## SbPt7 in Fm-3m, cubic
DFT (PBEsol) results
density of states within about 0.2 eV of the Fermi level: 1.089 states/eV per atom

## MoReS4 in P-6m2, hexagonal
DFT-LDA results
formation energy: -0.94 eV per atom

## ZrSi4C3Ge2 in P3m1
rVV10 results
density of states within about 0.2 eV of the Fermi level: 0.298 states/eV per atom

## Li3VTe4 in Pm-3m, cubic
LAK results
remark: doubtful: it includes the strain energy of another functional's geometry
formation energy: 0.03 eV per atom